β-MoB2 (R-3m), Ru substituting for Mo, 1 in 8 by DFT-LDA (remark: doubtful: it includes the strain energy of another functional's geometry) → substitution energy E<sub>sub</sub> 1.22 eV
Zn<sub>3</sub>Zr<sub>4</sub>Hf (P4/mmm), Ta dopant on a Zr site (next to 4 Hf, 4 Zn and 4 Zr), substitution level 1/16 by optB88-vdW (remark: doubtful: it includes the strain energy of another functional's geometry) → substitution energy E<sub>sub</sub> 0.54 eV
CrB-type TaB, Cd dopant on a Ta site, substitution level 1/14 by r2SCAN meta-GGA → substitution energy E<sub>sub</sub> 4.76 eV
antiperovskite Mn4N (Pm-3m), In substituting for Mn (12-fold site), 1 in 32 by DFT (PBEsol) (remark: doubtful) → substitution energy E<sub>sub</sub> -0.28 eV
ordered PtS<sub>0.8</sub>SeTe<sub>0.2</sub> (P3m1), Al dopant on a Pt site (site 3 of 5), substitution level 1/15 by HSE06+D3(BJ) (remark: doubtful: it includes the strain energy of another functional's geometry) → substitution energy E<sub>sub</sub> -1.24 eV
BaRh2SnAs (I4mm), P substituting for As, 1 in 5 by HSE06 hybrid DFT → substitution energy E<sub>sub</sub> -0.51 eV
Al<sub>2</sub>Cu<sub>3</sub>CoHf<sub>2</sub> (P3m1), Cd dopant on a Cu site (next to 3 Al, 3 Co, 1 Cu and 4 Hf), substitution level 1/12 by r2SCAN meta-GGA → substitution energy E<sub>sub</sub> 1.20 eV
SnAg<sub>2</sub>BaS<sub>2</sub>Se<sub>2</sub> (C2), Te dopant on a Se site, substitution level 1/8 by HSE06 hybrid DFT (remark: doubtful: it includes the strain energy of another functional's geometry) → substitution energy E<sub>sub</sub> 0.55 eV
Ga<sub>2</sub>V<sub>3</sub>N (P4<sub>1</sub>32), O dopant on a N site, substitution level 1/4 by DFT (PBEsol) → substitution energy E<sub>sub</sub> -0.90 eV
geikielite (TiMgO<sub>3</sub>), Ba dopant on a Mg site, substitution level 1/14 by SevenNet-0+D3(BJ) (machine-learned potential) → substitution energy E<sub>sub</sub> 1.95 eV
Zr<sub>5</sub>Te<sub>4</sub> (I4/m), vanadium dopant on a Zr site (12-fold site), substitution level 1/15 by DFT-LDA (remark: doubtful: it includes the strain energy of another functional's geometry) → substitution energy E<sub>sub</sub> 1.25 eV
Ni<sub>3</sub>CoY<sub>2</sub>As<sub>4</sub> (C222), Sb dopant on an As site (site 3 of 3), substitution level 1/12 by DFT (PBEsol) (remark: doubtful: it relaxed to a cell whose proportions differ from the given one's by over 8%) → substitution energy E<sub>sub</sub> 0.57 eV
ScYSb<sub>2</sub> (R-3m), Ge dopant on a Sb site, substitution level 1/14 by r2SCAN meta-GGA → substitution energy E<sub>sub</sub> 1.08 eV
SnPbSTe (P-1), As dopant on a Te site (next to 4 Pb and 2 Sn), substitution level 1/8 by DFT (PBEsol) (remark: doubtful) → substitution energy E<sub>sub</sub> 0.76 eV
Ag<sub>7</sub>Pd<sub>3</sub> (P-1), Zn dopant on an Ag site (site 3 of 4), substitution level 1/21 by PET-OMat-S (machine-learned potential) → substitution energy E<sub>sub</sub> -0.67 eV
In<sub>4</sub>NAs<sub>3</sub> (P-4m2), P dopant on a N site, substitution level 1/4 by HSE06 hybrid DFT (remark: doubtful: it includes the strain energy of another functional's geometry) → substitution energy E<sub>sub</sub> -1.85 eV